harmonic transition-state theory on RPBE//rev-vdW-DF2 predicts that the elementary step HCN* + * → CN* + H* on C54-TiSi$_2$(111) with Si termination (remark: the surface itself rearranges) has a log₁₀(k_−1/s⁻¹), reverse step, per site with θ = 1 for each reacting adsorbate, T = 300 °C of 6.0.
harmonic transition-state theory on RPBE//rev-vdW-DF2 gives AlI$_3$* dissociation to AlI$_2$* + I* on the RhAl(110) surface exposing both Al and Rh (remark: a pose with a barely broken bond is lower; it probably has a faster way to split; no saddle, as the path falls straight to the products) a log₁₀(k_−1/s⁻¹), reverse step, per site with θ = 1 for each reacting adsorbate, T = 300 °C of 8.6.
harmonic transition-state theory on RPBE//rev-vdW-DF2 gives W(CH$_2$)* → W* + CH$_2$* on Si-terminated WSi$_2$(112) in its tetragonal structure (remark: the surface itself rearranges) a log₁₀(k_−1/s⁻¹), reverse step, per site with θ = 1 for each reacting adsorbate, T = 300 °C of 5.9.
harmonic transition-state theory on RPBE//rev-vdW-DF2 gives the reaction star-C4* → CCC* + C* on Co/Si-terminated CoSi(100) (star-C4: three bare carbon atoms around a fourth) (remark: the surface itself rearranges) a log₁₀(k_−1/s⁻¹), reverse step, per site with θ = 1 for each reacting adsorbate, T = 300 °C of 2.2.